Compound & Functional & Remark & Result \\
\hline
amorphous Si0.7Hf0.3O2 on GaN & r2SCAN with hybrid band edges & a learned potential made the glass & valence-band offset ΔE$_{v}$ (barrier for holes from the semiconductor into the insulator) 2.071 eV \\
Pmmn Cu3Al(100) on I41/amd ScVO4(101) & r2SCAN+rVV10 & - & shortest interatomic distance across the interface 1.89 angstrom; interfacial dipole energy 1.21 eV \\
Fddd TiGe2(010) on P-3m1 ZrS2(0001) & r2SCAN+rVV10 & - & shortest interatomic distance across the interface 2.59 angstrom; interfacial dipole energy -0.75 eV \\
tetragonal silver gallium sulfide (101)/tetragonal silver aluminum sulfide (101) heterointerface & r2SCAN+rVV10 with dielectric-dependent hybrid r2SCAN band edges & not checked against measurements & valence-band offset (film minus the substrate) 0.43 eV; conduction-band offset (film minus the substrate) -0.72 eV \\